At the HSE06 level, a Mn_Al center in α-Al2O3 (charge +1, spin 3/2, about C3 symmetry, nucleus: Al with 6 O at 1.83 to 2.02 Å, 2.66 Å from the atom with the most spin) (remark: the isotropic part lacks core polarization) shows a principal ²⁷Al hyperfine value (smallest in size) of 0.85 MHz, a principal ²⁷Al hyperfine value (middle in size) of 0.85 MHz and a principal ²⁷Al hyperfine value (largest in size) of 4.07 MHz.
According to HSE06, a Hf_Al-C_N pair in AlN (charge +1, spin 1/2, about C3v symmetry, nucleus: Al with 4 N at 1.89 to 1.90 Å, 2.87 Å from the atom with the most spin) (remark: the isotropic part lacks core polarization) has a principal ²⁷Al hyperfine value (smallest in size) of 6.81 MHz, a principal ²⁷Al hyperfine value (middle in size) of 6.81 MHz and a principal ²⁷Al hyperfine value (largest in size) of 7.82 MHz.